{"formula": "In₂Ga₂S₃Te", "sg": "No. 6", "xc": "DFT (LDA)", "remark": "doubtful: it relaxed to a cell whose proportions differ from the given one's by over 8%", "V/N [Å^3/atom]": 22.8}
{"formula": "In2GaAlAs4", "sg": "P3m1", "xc": "PET-OMAD-S (machine-learned potential)", "bulk modulus B_0 [GPa]": 59}
{"formula": "Li₂MoS₄", "sg": "No. 227", "xc": "DFT-r2SCAN", "V/N [Å^3/atom]": 20.1}
{"formula": "CrPt₉Cu₂", "sg": "No. 123", "xc": "MACE-MPA-0 (machine-learned potential)", "V/N [Å^3/atom]": 14.8}
{"formula": "C6H23N3NiO7Se", "sg": "P-1", "xc": "PBEsol+DMFT", "max. long-lived d moment (PM state) [Bohr magnetons]": 1.858, "max. instantaneous d moment [Bohr magnetons]": 1.897}
{"formula": "Nb₂TaMo", "sg": "No. 225", "case": "at the lattice parameters of Nb₂WMo", "xc": "DFT-r2SCAN", "density of states within about 0.2 eV of the Fermi energy [states/eV per atom]": 1.006, "mean Fermi velocity ⟨v_F⟩ [10⁵ m/s]": 6.349}
{"formula": "TiS2Br2", "sg": "C2/m", "case": "on the lattice of ZrS2Br2", "xc": "HSE06+D3", "calculated smallest direct gap [eV]": 2.010}
{"formula": "TiAs₂O₆F₂", "sg": "No. 164", "case": "at the lattice parameters of TiP₂O₆F₂", "xc": "evGW0@r2SCAN", "calculated smallest direct gap [eV]": 5.754}
{"formula": "CaAuAs", "sg": "No. 187", "case": "[11̄00] axis strained by +2.4%, remaining dimensions unchanged", "xc": "DFT-r2SCAN", "density of states within about 0.2 eV of the Fermi energy [states/eV per atom]": 0.220, "mean Fermi velocity ⟨v_F⟩ [10⁵ m/s]": 4.096, "total energy per atom referenced to zero strain [meV atom⁻¹]": 5.545, "uniaxial normal stress (compression negative) [GPa]": 3.191}
{"formula": "W2CrSe4Te2", "sg": "P3m1", "case": "+1.5% biaxial strain in the (0001) plane, other dimensions held", "xc": "r2SCAN+rVV10", "total energy per atom referenced to zero strain [meV atom⁻¹]": 6.208, "mean in-plane stress (negative in compression) [GPa]": 2.927}
{"formula": "Be₂SnGePAs₃", "sg": "No. 1", "case": "under 0.5 GPa pressure", "xc": "DFT-HSE06", "calculated VBM–CBM gap [eV]": 1.34}
{"formula": "NiPd₃", "sg": "No. 65", "case": "at the lattice parameters of PtPd₃", "xc": "PET-OMat-S (machine-learned potential)", "arithmetic mean of the Voigt and Reuss shear moduli [GPa]": 41.02, "VRH Young's modulus [GPa]": 110.4, "Poisson's ratio (Voigt–Reuss–Hill average)": 0.346, "isotropic aggregate V_P [km s⁻¹]": 4.121, "polycrystalline shear wave velocity [km s⁻¹]": 2.001, "θ_D from the mean sound velocity [K]": 269.6}
{"formula": "Ni5PdAl2", "sg": "I4/mmm", "xc": "DFT-r2SCAN", "calculated VBM–CBM gap [eV]": 0.00}
{"formula": "Cu₂HgPbS₂Se₂", "sg": "No. 42", "xc": "DFT-PBEsol", "calculated VBM–CBM gap [eV]": 0.00}
{"formula": "Pd₂Pt₆In", "sg": "No. 44", "xc": "DFT-PBEsol", "V/N [Å^3/atom]": 15.3}
{"formula": "Mg₄MnCd₃S₄Te₄", "sg": "No. 8", "case": "uniaxial strain ∥ [010]: +1.5%", "xc": "DFT-PBEsol", "hole effective mass m_h* harmonically averaged over directions [m₀]": 0.421, "largest local magnetic moment (spin contribution) [Bohr magnetons]": 4.213, "total energy per atom referenced to zero strain [meV atom⁻¹]": 0.770, "uniaxial normal stress (compression negative) [GPa]": 0.601}